Simulation summary

| Compound | System | Theory | Remark | Result |
|---|---|---|---|---|
| reaction Zr(N(CH3)2)3(Cp)* → Zr(N(CH3)2)2(Cp)* + N(CH3)2* on Al-terminated D023-ZrAl3(110) | - | r2SCAN+rVV10//rev-vdW-DF2 | this method puts whole depositions too far uphill | reaction energy (each species adsorbed separately) -2.20 eV |
| the reaction RhO2* → RhO* + O* on Rh(100) | - | optB88-vdW//rev-vdW-DF2 | the same calculation in rev-vdW-DF2 missed its lab check | activation barrier from the adsorbed reactant 0.45 eV |
| sapphire (aluminium oxide) | O-site Te (TeO), N↑ − N↓ equivalent to 1 μB at q = -1 and 0 μB at q = -2 | HISS | one charge is never the lowest (negative U) | mass-weighted displacement ΔQ between the charge states (-1/-2) 1.81 amu^½ Å; largest displacement of an atom between the charge states (-1/-2) 0.17 Å |
| InAs (110) surface, otherwise clean | reaction SH* → S* + H* (decomposition of an adsorbed fragment; the group's H moves to a surface As atom that is three or more bonds from its site, and its S atom bonds to a surface In atom that is two bonds from its site) at two bonded surface atoms (In-SH and As-H), surface cell area 1.57 nm² | ωB97M-V//r2SCAN+rVV10 | r2SCAN+rVV10 missed its lab check on barriers | activation barrier 1.22 eV; reverse barrier (largest rise from a minimum to a saddle) 0.08 eV |